DFT results

With hybrid DFT (HSE06), we obtain for TiGe2O6 [#15] an electronic permittivity of 3.48, a refractive index of 1.87, a birefringence of 0.089, a reflectance below the gap of 0.091 and an electronic polarisability of 12.5 Å³ per formula unit. With hybrid DFT (HSE06), we obtain for Sr4OBr6 [#186] an electronic permittivity of 3.27, a refractive index of 1.81, a birefringence of 0.006, a reflectance below the gap of 0.083 and an electronic polarisability of 32.4 Å³ per formula unit. Calculations on ReNCl4 [#79] with r2SCAN+rVV10 yield a mean phonon frequency (Re) of 160 cm-1, a mean phonon frequency (N) of 582 cm-1 and a mean phonon frequency (Cl) of 196 cm-1. With r2SCAN + spin-orbit coupling, we obtain for As2SeS2 [#14] (remark: The undoped crystal's own electrons and holes change the coefficient by 10 μV/K or more up to 10¹⁸ per cm³ at 900 K, and the second set's often at heavier doping and lower temperature too. Those values hang on the gap, and on giving electrons and holes the same relaxation time. r2SCAN usually makes a gap too narrow. HSE06 gives these bands a gap of 1.80 eV) a undoped Seebeck coefficient with scattering by density of states (600 K) of -819 μV/K and a undoped Seebeck coefficient with scattering by density of states (900 K) of -624 μV/K. Calculations on RuGa2 [#70] with DFT (r2SCAN) yield a rms displacement at 298 K (Ru, a) of 0.059 Å, a rms displacement at 298 K (Ru, b) of 0.058 Å, a rms displacement at 298 K (Ru, c) of 0.053 Å, a rms displacement at 298 K (Ga, a) of 0.072 Å, a rms displacement at 298 K (Ga, b) of 0.079 Å and a rms displacement at 298 K (Ga, c) of 0.065 Å. Experimentally, Mn5Si3 (P63/mcm) has a thermal conductivity of 6.69 W/(m K) (293 K). Calculations on D8₈ Mn5Si3 (300 K) with DFT (r2SCAN) (remark: metallic, and in good metals electrons carry most of the heat; the lattice part leaves out scattering by electrons, so may be too high) yield a lattice thermal conductivity of 8.5 W/(m K), an isotopically pure lattice thermal conductivity of 8.6 W/(m K), a lattice thermal conductivity in 100 nm grains of 6.1 W/(m K), a lattice thermal diffusivity of 3.0 mm²/s, an isochoric heat capacity of 2.87 MJ/(m³ K) and a heat capacity weighted anharmonic linewidth percent of frequency of 1.0. With r2SCAN+U, we obtain for Mn3CrO6 [#148] (300 K) a lattice thermal conductivity of 7.4 W/(m K), an isotopically pure lattice thermal conductivity of 7.4 W/(m K), a lattice thermal conductivity in 100 nm grains of 4.4 W/(m K), a lattice thermal diffusivity of 2.4 mm²/s, an isochoric heat capacity of 3.06 MJ/(m³ K) and a heat capacity weighted anharmonic linewidth percent of frequency of 1.8. With DFT (r2SCAN), we obtain for PdBe5 [F-43m] a mean phonon frequency (Pd) of 164 cm-1 and a mean phonon frequency (Be) of 503 cm-1. Calculations on electrons in β-V2O5 with HSE06 + spin-orbit coupling yield a Seebeck coefficient at 600 K (doping 1e+18 per cm³) of -669 μV/K, a Seebeck coefficient at 600 K (doping 1e+19 per cm³) of -471 μV/K, a Seebeck coefficient at 600 K (doping 1e+20 per cm³) of -276 μV/K and a Seebeck coefficient at 600 K (doping 1e+21 per cm³) of -108 μV/K. Calculations on Heusler Co2MnSi [Fm-3m] with DFT (r2SCAN) yield a mean linear thermal expansion (100 K) of 3.4 ppm/K, a mean linear thermal expansion (200 K) of 7.0 ppm/K, a mean linear thermal expansion (300 K) of 8.2 ppm/K, a mean linear thermal expansion (400 K) of 8.8 ppm/K, a mean linear thermal expansion (500 K) of 9.0 ppm/K and a mean linear thermal expansion (700 K) of 9.3 ppm/K. With DFT (r2SCAN), we obtain for BaSeO4 [#62] an electronic permittivity of 2.93, a refractive index of 1.71, a birefringence of 0.022, a reflectance below the gap of 0.069, an electronic polarisability of 8.89 Å³ per formula unit and a highest polar longitudinal frequency of 948 cm-1. With DFT (r2SCAN), we obtain for Ga3O3(AsO4) [R3m] a largest longitudinal e of 0.73 C/m², a largest longitudinal d of 3.9 pC/N, a largest shear d of 7.4 pC/N, a size of hydrostatic d of 2.7 pC/N, a largest longitudinal g of 42.2 mV m/N and a largest thickness coupling k2 of 2.5 %. As measured, ZnMoO4 (P-1) has a static permittivity of 8.67 (ceramic, microwave frequency). With DFT (r2SCAN), we obtain for alpha-ZnMoO4 a static dielectric constant of 8.5. Calculations on FeRuTe4 [#10] (300 K) with DFT (r2SCAN) yield a cubic forces at classical thermal displacements percent of harmonic of 12, a four phonon percent of heat carrying phonons scattering of 3 and a tunnelling percent of conductivity of 0.00. With DFT (r2SCAN), we obtain for CoAsS [#31] a rms displacement along one axis at 0 K (Co) of 0.035 Å, a rms displacement along one axis at 0 K (As) of 0.035 Å and a rms displacement along one axis at 0 K (S) of 0.042 Å. Calculations on CsGa3S5 [#14] (600 K) with r2SCAN+rVV10 yield a frequency below which heat is carried (50%) of 27 cm-1 and a frequency below which heat is carried (90%) of 144 cm-1.